Formula	Symmetry	System	Functional	DMFT magnetic-ion character of the band-edge states (lesser of the two edge values, 0 if there is no gap or a broad band defines it) [%]
PtRh4Co3	P4/mmm	double counting: fixed, bands: r2scan, kelvin: 600	r2SCAN+DMFT at 600 K with a fixed double counting	0.00